Compound; Case; Method; Remark; Diagonal component of the surface stress tensor along the 5.06 Å cell edge (tension positive) [N/m]; Surface stress σs perpendicular to the 5.06 Å cell vector (negative if compressive) [N/m]; Magnitude of the shear component of the surface stress along the 5.06 Å axis [N/m]
a free-standing (100) film of 4 cation layers cut from polar orthorhombic (Pca21) ZrO2; polar axis c, with 2 H2O taken up on each face per 26 Å² cell; r2SCAN+rVV10; not checked against measurements; 0.52; -1.05; 1.22
free-standing (010) slab of polar orthorhombic (Pca21) Hf₀.₅Zr₀.₅O₂ with 6 cation layers; c-axis polarization, plane-by-plane Hf/Zr alternation, top and bottom each with 1 NH in place of O per 27 Å² cell; r2SCAN+rVV10; not checked against measurements; 2.80; 3.83; 0.03